Computed values

Calculations on Na5Zr2F13 (C2/m) with HSE yield a calculated band gap Eg of 8.59 eV.

With HSE, we obtain for Cd1 O6 Pa1 Ta1 (P-31c) a calculated band gap Eg of 4.78 eV.

With HSE, we obtain for C7H7N5 (P21/c) a calculated band gap Eg of 3.49 eV.

Calculations on Ga1 Mn1 O5 Sr2 (Ima2) with HSE yield a calculated band gap Eg of 2.88 eV.

With HSE, we obtain for Ba2 Na3 O6 U1 (C2/m) a calculated band gap Eg of 3.47 eV.

Calculations on Bi1 Cu3 S3 (P212121) with HSE yield a calculated band gap Eg of 1.71 eV. When it is measured, the optical gap is 1.2 eV (direct forbidden Tauc fit, optical absorption).

With r²SCAN, we obtain for Al1 Au5 Mg1 (P4/mmm) a calculated band gap Eg of 0.00 eV.

With HSE, we obtain for C6H18Cl2N18NiO4 (P3) a calculated band gap Eg of 5.45 eV.